DFT results

monocation [Co(HSO4)(H2O)5]⁺ in water solution, octahedral, quartet, ligand bound by 1 sulfuryl O, protonated at sulfuryl O; ligand, in any protonation state: sulfate | ωB97M-V/SMD//B3LYP-D4 with no outer waters | IAO-derived charge on the cobalt atom 1.44 e | intrinsic atomic orbital charge on the hydrogen sulfate ligand -0.9 e | IAO charge per coordinated H2O (avg.) 0.09 e | intrinsic atomic orbital (IAO) charge of the most positive hydrogen 0.442 e | electron spin population at the cobalt centre 2.80
monocation [Co(NH2OH)(OH)(H2O)4]⁺ in water solution, octahedral, quartet, ligand bound by 1 amine N, protonated at O on N; ligand, in any protonation state: hydroxylamine | ωB97M-V/SMD//B3LYP-D4 with no outer waters | IAO-derived charge on the cobalt atom 1.39 e | intrinsic atomic orbital (IAO) charge of the NH2OH ligand -0.02 e | IAO charge per coordinated H2O (avg.) 0.08 e | OH ligand charge (IAO) -0.69 e | intrinsic atomic orbital (IAO) charge of the most positive hydrogen 0.433 e | electron spin population at the cobalt centre 2.77
aqueous [Co(C3H4N2)(H2O)5]²⁺, octahedral, quartet, ligand bound by 1 ring N, protonated at ring N; ligand, in any protonation state: imidazole | ωB97M-V/SMD//B3LYP-D4 with no outer waters | IAO-derived charge on the cobalt atom 1.42 e | intrinsic atomic orbital charge on the imidazole ligand 0.14 e | IAO charge per coordinated H2O (avg.) 0.09 e | intrinsic atomic orbital (IAO) charge of the most positive hydrogen 0.434 e | electron spin population at the cobalt centre 2.79
monocation [Co(C2H7NO)(OH)(H2O)3]⁺ in water solution, octahedral, quartet, ligand bound by 1 alcohol OH and 1 amine N, protonated at coordinated alcohol O; ligand, in any protonation state: ethanolamine | ωB97M-V/SMD//B3LYP-D4 with no outer waters | IAO-derived charge on the cobalt atom 1.37 e | intrinsic atomic orbital charge on the ethanolamine ligand 0.20 e | IAO charge per coordinated H2O (avg.) 0.07 e | OH ligand charge (IAO) -0.79 e | intrinsic atomic orbital (IAO) charge of the most positive hydrogen 0.429 e | electron spin population at the cobalt centre 2.76
[Co(CH4N2S)(H2O)5]²⁺ dissolved in water, octahedral, quartet, ligand bound by 1 S; ligand, in any protonation state: thiourea | ωB97M-V/SMD//B3LYP-D4 with no outer waters | IAO-derived charge on the cobalt atom 1.38 e | intrinsic atomic orbital charge on the thiourea ligand 0.16 e | IAO charge per coordinated H2O (avg.) 0.09 e | intrinsic atomic orbital (IAO) charge of the most positive hydrogen 0.438 e | electron spin population at the cobalt centre 2.78
[Co(NH3)3(OH)(H2O)2]²⁺ dissolved in water, octahedral coordination, spin singlet | ωB97M-V/SMD//B3LYP-D4 with no outer waters | IAO-derived charge on the cobalt atom 1.38 e | mean q_IAO per NH₃ ligand 0.30 e | OH ligand charge (IAO) -0.60 e | IAO charge per coordinated H2O (avg.) 0.16 e | intrinsic atomic orbital (IAO) charge of the most positive hydrogen 0.442 e
[Co(C2O4)(H2O)4] (solvent: water), octahedral, quartet, ligand bound by 2 carboxyl O; ligand, in any protonation state: oxalate | ωB97M-V/SMD//B3LYP-D4 with no outer waters | IAO-derived charge on the cobalt atom 1.42 e | intrinsic atomic orbital charge on the oxalate ligand -1.76 e | IAO charge per coordinated H2O (avg.) 0.08 e | intrinsic atomic orbital (IAO) charge of the most positive hydrogen 0.434 e | electron spin population at the cobalt centre 2.79
[CoCl5(OH)]3− in water, octahedral coordination, spin singlet | ωB97M-V/SMD//B3LYP-D4 with no outer waters (remark: a closed shell was kept, though an open one is lower) | IAO-derived charge on the cobalt atom 1.22 e | IAO charge per coordinated Cl (avg.) -0.71 e | OH ligand charge (IAO) -0.67 e | intrinsic atomic orbital (IAO) charge of the most positive hydrogen 0.347 e